First-principles data

Task: estimate the hybrid DFT (HSE06) result for Mn1 Nb8(100) surface [I4/mmm] (9.7 Å film).
Answer: electron work function 3.68 eV

Q: What does DFT-PBEsol give for Co1 Ti2 Zn1(110) surface [P4/mmm] (8.5 Å film)?
A: The electron work function is 4.25 eV.

Task: estimate the DFT (r2SCAN) result for C2 P1 Si1 Zr4(11-20) surface [P-6m2] (6.7 Å film).
Answer: electron work function 3.08 eV

Q: What does rev-vdW-DF2 give for the (10-10) surface of Y3Ag2Al [P-3m1] (17.5 Å film)?
A: The electron work function is 3.30 eV.